{"formula": "uncharged aqueous species [Ru(C2H4NO2)3]", "case": "octahedral, doublet, ligand bound by 3 amine N and 3 carboxyl O; ligand, in any protonation state: glycinate", "xc": "ωB97M-V/SMD//B3LYP-D4 with no outer waters", "net atomic charge of ruthenium from intrinsic atomic orbitals [e]": 1.22, "mean intrinsic atomic orbital charge per glycinate ligand [e]": -0.41, "IAO charge on the most positive H [e]": 0.351, "N_α − N_β on Ru": 0.92}
{"formula": "uncharged aqueous species [RuO(SO4)(H2O)4]", "case": "octahedral, triplet, ligand bound by 1 sulfuryl O; ligand, in any protonation state: sulfate", "xc": "ωB97M-V/SMD//B3LYP-D4 with no outer waters", "net atomic charge of ruthenium from intrinsic atomic orbitals [e]": 1.45, "IAO fragment charge of the SO4 ligand [e]": -1.49, "mean IAO fragment charge per aquo ligand [e]": 0.16, "IAO-derived charge on the oxo (=O) ligand [e]": -0.61, "IAO charge on the most positive H [e]": 0.449, "N_α − N_β on Ru": 1.18}